Simulation summary

At the a mean-field microkinetic model on optB88-vdW//rev-vdW-DF2 (worse than guessing on published processes) level, thermal ALD of Mo on Mo(110) from MoO2(acac)2, then HI, then H2 (doses: 10 Pa for 2 s then 100 Pa for 10 s then 100 Pa for 10 s, with 5 s purges, acac: acetylacetonate) (remark: this model missed its lab check; the model has no sink for the precursor's carbon, so any that stays limits growth; no growth of Mo, with solid C favoured; that may be false, as this functional puts deposition too far uphill; not yet steady) shows a net areal density of Mo atoms added per cycle at 400 °C of 0.0089 atoms/nm².